Simulation summary

| compound | space group | case | method | remark | result |
|---|---|---|---|---|---|
| Pd6CuSn2 | P4_2/mnm | - | DFT (r2SCAN) | - | G 43 GPa; Young's modulus of elasticity 119 GPa |
| chromium uranate | Pbcn | - | r²SCAN+U | - | maximum on-site magnetic moment 2.39 Bohr magnetons; magnetisation μ_0M 0.63 T; energetic preference for ferromagnetism over the lowest-lying alternative ordering 4 meV per magnetic atom |
| (1 3 1)-oriented Ba3Cu4Si2 surface | Cmmm | - | DFT (r2SCAN) | - | work function 2.71 eV |
| TaNbC | P3m1 | Al at infinite dilution | DFT (r2SCAN) | - | Al solution enthalpy 1.14 eV; heat of solution of aluminum at its solubility limit 1.77 eV; Al solute misfit volume ΔV -1.9 Å³ |
| (0 0 1)-oriented Pd16B3 surface | C2/c | - | DFT (r2SCAN) | - | γ_surf 1.63 J/m² |
| (1 2 1)-oriented Al5Si18C20PN4 surface | P1 | - | DFT (r2SCAN) | may be polar | γ_surf 3.42 J/m² |
| Ta2AuN | P-3m1 | - | DFT (r2SCAN) | - | theoretical density 16.34 g/cm³; E_hull (compound itself excluded from the hull) 143 meV atom⁻¹; cohesive energy per atom 6.66 eV atom⁻¹; electronic density of states at the Fermi level N(E_F) 0.35 per eV per atom |
| CaMg2P2 | P-3m1 | - | hybrid DFT (HSE06) | - | enthalpy of formation -1.08 eV atom⁻¹ |